DFT results

* CaPdSi in P2_1/c, no. 14, In replacing Pd (In_Pd), 1 in every 8 substituted: BEEF-vdW DOS within ~0.4 eV of E_F 0.382 states/eV per atom
* Fe6Ge2P in P-62m, neutral Fe vacancy (13-fold site), 27-atom cell: OFR2 DOS within ~0.4 eV of E_F 0.602 states/eV per atom, spin polarization P close to the Fermi level -63.78 %, total spin moment m_s of the cell 32.69 Bohr magnetons, largest single-site spin moment (m_max) 2.448 Bohr magnetons
* Ca2RuPt3Si4 in P-4m2: r2SCAN+SOC DOS within ~0.4 eV of E_F 0.357 states/eV per atom
* W2Rh9Zn in P4/mmm, no. 123, Co replacing Rh (Co_Rh) (site 4 of 4), 5.56% Co doping: GGA-PBEsol DOS within ~0.4 eV of E_F 0.804 states/eV per atom
* α-MoB2, Y replacing Mo (Y_Mo), 1 in every 8 substituted: WC DOS within ~0.4 eV of E_F 0.445 states/eV per atom
* Ti5NbAl2C4 in P3m1, no. 156, neutral Al-on-Ti antisite (Al_Ti) (site 3 of 5), 48-site supercell: vdW-DF2 DOS within ~0.4 eV of E_F 0.330 states/eV per atom
* In4N2PSb in Amm2, S substituting for Sb, 1 in 4: BLYP DOS within ~0.4 eV of E_F 0.165 states/eV per atom
* SrAg9Zn3 in P-1, no. 2, neutral Sr interstitial (Sr_i), 26-site supercell: r²SCAN DOS within ~0.4 eV of E_F 0.313 states/eV per atom
* cubic perovskite LiEuH3, Na replacing Li (Na_Li), 1 in every 7 substituted: HSE06 DOS within ~0.4 eV of E_F 0.002 states/eV per atom, total spin moment m_s of the cell 49 Bohr magnetons, largest single-site spin moment (m_max) 6.883 Bohr magnetons
* Y8Ge3TeSe4 in R-3m, neutral Y interstitial, 32-atom cell: GGA-PBEsol DOS within ~0.4 eV of E_F 0.333 states/eV per atom
* Hf4CoBi2 in C2/c, no. 15: SG4 DOS within ~0.4 eV of E_F 0.789 states/eV per atom
* Cu3Sn in P6_3/mmc, no. 194: GGA-PBEsol DOS within ~0.4 eV of E_F 0.284 states/eV per atom
* BaPt2Cd4 in P4_2/mnm, no. 136, Zn replacing Cd (Zn_Cd), 1 in every 16 substituted: HSE06 DOS within ~0.4 eV of E_F 0.313 states/eV per atom
* Ta3CrC4 in P4/mmm: HSE03 DOS within ~0.4 eV of E_F 0.256 states/eV per atom, spin polarization P close to the Fermi level 17.19 %, largest single-site spin moment (m_max) 2.477 Bohr magnetons
* PtPd4Cu3 in Pmma: r2SCAN+SOC DOS within ~0.4 eV of E_F 0.835 states/eV per atom
* MgScMoO4 in Imma, no. 74, Ta replacing Mo (Ta_Mo), 12.5% Ta doping: mTASK (remark: doubtful: the cells may differ in a second way, such as a distortion that only some of them made, so their differences needn't come from the stated change) DOS within ~0.4 eV of E_F 0.319 states/eV per atom